Simulation summary

O vacancy in amorphous In–Hf–O with a cation ratio In:Hf of 5:1, 20 sampled electron trap sites, E_F at the CBM by DD-PBE0 (remark: a learned potential made the glass; not checked against measurements) → proportion of sites with a stable charge of +2 65 %, proportion of sites with a stable charge of 0 35 %